Crystal & Symmetry & Functional & Remark & Result \\
\hline
β-Al0.5In0.25Ga1.25O3–β-Al1.5In0.5O3 heterointerface grown on β-Ga2O3(010) & - & a dielectric-dependent hybrid+SOC & - & conduction band lineup (β-Al1.5In0.5O3 measured from β-Al0.5In0.25Ga1.25O3) 0.573 eV; computed Eg(β-Al0.5In0.25Ga1.25O3) 5.17 eV; computed Eg(β-Al1.5In0.5O3) 6.08 eV \\
Ir(111) on In2O3(01−12) (corundum structure) & - & r²SCAN+rVV10 & this method failed a lab check: a work of adhesion's change between two substrates & separation work 2.09 J/m2; W_adh (upper limit 2 × metal surface energy) 2.09 J/m2; contact angle (CA) 106 ° \\
TaB(111) deposited on NaMgF3(001) & - & r²SCAN+rVV10 & - & shortest interatomic distance across the interface 2.08 angstrom; potential step due to the interface dipole 1.13 eV \\
Pnma SrNbO3(010) on P4/nmm ThOS(001) & - & r²SCAN+rVV10 with HSE06 band edges & this method failed a lab check: a barrier's change between two metals on one substrate & Schottky barrier to the conduction band -0.441 eV; Schottky barrier to the valence band 2.29 eV \\
P63/mmc Mg(0001) on Pm-3m PrB6(111) & - & r²SCAN+rVV10 & - & ideal work of separation (W_sep) 1.16 J/m2; shortest interatomic distance across the interface 2.40 angstrom; work function difference (Mg minus PrB6) -0.141 eV \\
Ca(111) deposited on ThO2(111) & - & r²SCAN+rVV10 & this method failed a lab check: work of separation & ideal work of separation (W_sep) 1.18 J/m2 \\
I4/mcm W5Si3(110) on Pbcm CaNb2O4(011) & - & r²SCAN+rVV10 with HSE06 band edges & this method failed a lab check: a barrier's change between two metals on one substrate & Schottky barrier to the conduction band 1.69 eV; Schottky barrier to the valence band 0.403 eV \\
CuInS2(103) deposited on AlGa3N4(010) [wurtzite (11-20)] & - & r²SCAN+rVV10 & - & ideal work of separation (W_sep) 1.15 J/m2; shortest interatomic distance across the interface 1.90 angstrom; potential step due to the interface dipole 0.819 eV \\
P63/mmc V2AlC(0001) on R-3 CaMgC2O6(21-34) & - & r²SCAN+rVV10 & this method failed a lab check: work of separation & ideal work of separation (W_sep) 1.87 J/m2 \\
HfO2(010) (Pbca)/BaMoO4(101) interface & - & r²SCAN+rVV10 with HSE06 band edges & - & valence band lineup (HfO2 measured from BaMoO4) 1.19 eV; conduction band lineup (HfO2 measured from BaMoO4) 1.67 eV \\
Ge–Si0.0625Ge0.9375 heterointerface grown on Ge(110) & - & HSE06+SOC & - & conduction band lineup (Si0.0625Ge0.9375 measured from Ge) -0.0213 eV; valence band lineup (Ge measured from Si0.0625Ge0.9375) 0.0452 eV; computed Eg(Ge) 0.716 eV; computed Eg(Si0.0625Ge0.9375) 0.740 eV \\
Ni3N(11-21) deposited on TiAl3(101) & - & r²SCAN+rVV10 & - & ideal work of separation (W_sep) 4.16 J/m2; shortest interatomic distance across the interface 1.95 angstrom; work function difference (Ni3N minus TiAl3) 0.678 eV \\
W(110) in contact with Ga2O3(100) (β-gallia type) & - & r²SCAN+rVV10 & - & film–substrate separation 1.85 angstrom \\
HoHg(110) deposited on GaF3(01-12) & - & r²SCAN+rVV10 & - & shortest interatomic distance across the interface 2.07 angstrom; potential step due to the interface dipole -3.55 eV \\
Al0.9375Ga0.0625As0.3125P0.6875–GaAs0.375P0.625 heterointerface grown on AlAs0.25P0.75(001) & - & HSE06+SOC & - & conduction band lineup (GaAs0.375P0.625 measured from Al0.9375Ga0.0625As0.3125P0.6875) 0.538 eV; valence band lineup (Al0.9375Ga0.0625As0.3125P0.6875 measured from GaAs0.375P0.625) -0.585 eV; computed Eg(Al0.9375Ga0.0625As0.3125P0.6875) 2.09 eV; computed Eg(GaAs0.375P0.625) 2.04 eV \\
RuAl2(001)/CdTe(111)B interface, fit 2 & - & r²SCAN+rVV10 with HSE06 band edges & - & valence band lineup (RuAl2 measured from CdTe) 1.21 eV; conduction band lineup (RuAl2 measured from CdTe) 0.514 eV \\
Mg4Nb2O9(0001)/GeSb2Te4(0001) interface & - & r²SCAN+rVV10 with HSE06 band edges & - & valence band lineup (Mg4Nb2O9 measured from GeSb2Te4) -0.914 eV; conduction band lineup (Mg4Nb2O9 measured from GeSb2Te4) 4.10 eV \\
Ba3As14(010) with an Al(110) overlayer & - & r²SCAN+rVV10 with HSE06 band edges & this method failed a lab check: a barrier's change between two metals on one substrate & Schottky barrier to the conduction band 0.725 eV; Schottky barrier to the valence band 1.03 eV \\
GeS on PbI2 & - & r²SCAN+rVV10 & - & interlayer binding energy 12.3 meV/Å^2; interfacial distance 3.48 angstrom; interface dipole barrier 0.102 eV \\
CaF2(111) deposited on InGaO3(0001) & - & r²SCAN+rVV10 & - & ideal work of separation (W_sep) 0.798 J/m2; shortest interatomic distance across the interface 1.86 angstrom; potential step due to the interface dipole -1.14 eV \\
MgB2(0001) deposited on ilmenite-type CaSnO3(0001) & - & r²SCAN+rVV10 & - & shortest interatomic distance across the interface 1.90 angstrom; potential step due to the interface dipole 2.57 eV \\
Na(100) deposited on YCo5(0001) & - & r²SCAN+rVV10 & - & ideal work of separation (W_sep) 1.51 J/m2; shortest interatomic distance across the interface 2.79 angstrom; work function difference (Na minus YCo5) -1.76 eV \\
(110)-oriented Fe4ZrSi2 surface & Pnnm, orthorhombic & r²SCAN & - & specific surface energy 2.10 J/m2 \\
SnO2(110) deposited on InGaP2(100) [zincblende (110)], fit 3 & - & r²SCAN+rVV10 & - & ideal work of separation (W_sep) 1.48 J/m2; shortest interatomic distance across the interface 1.66 angstrom; potential step due to the interface dipole 0.822 eV \\
Na(110) deposited on Co2FeGa(110) & - & r²SCAN+rVV10 & - & ideal work of separation (W_sep) 1.43 J/m2; shortest interatomic distance across the interface 2.79 angstrom; work function difference (Na minus Co2FeGa) -1.71 eV \\
Pt(111) in contact with scheelite-type BaWO4(001) & - & r²SCAN+rVV10 with HSE06 band edges & - & Schottky barrier to the conduction band 2.76 eV \\
Cu(111) in contact with β-YF3-type YF3(010) & - & r²SCAN+rVV10 & this method failed a lab check: a work of adhesion's change between two substrates & separation work 0.390 J/m2; W_adh (upper limit 2 × metal surface energy) 0.393 J/m2; contact angle (CA) 142 ° \\
bilayer with Mo0.5W0.5Te2 on top of HfS2 & - & HSE06 with r²SCAN's spin-orbit shift & unreliable, as it has next to no gap & computed Eg(HfS2) 2.01 eV; computed Eg(Mo0.5W0.5Te2) 1.29 eV \\
MoP(0001) deposited on Bi2Se3(0001) & - & r²SCAN+rVV10 & - & shortest interatomic distance across the interface 2.48 angstrom; potential step due to the interface dipole -1.71 eV \\
In0.1875Al0.8125As/Al0.6875Ga0.3125As0.4375P0.5625 on AlAs0.625P0.375(001) & - & HSE06+SOC & - & conduction band lineup (Al0.6875Ga0.3125As0.4375P0.5625 measured from In0.1875Al0.8125As) -0.0571 eV; valence band lineup (In0.1875Al0.8125As measured from Al0.6875Ga0.3125As0.4375P0.5625) 0.276 eV; computed Eg(In0.1875Al0.8125As) 1.75 eV; computed Eg(Al0.6875Ga0.3125As0.4375P0.5625) 1.97 eV \\
Pm-3n V3Sb(100) on Pnma GeS(100), fit 2 & - & r²SCAN+rVV10 & - & shortest interatomic distance across the interface 2.31 angstrom; potential step due to the interface dipole -0.845 eV \\
Al2O3–CdTi interface & - & r²SCAN & a learned potential made the glass; this method failed a lab check: effective work function on HfO₂ & effective work function of the metal on the dielectric 3.71 eV \\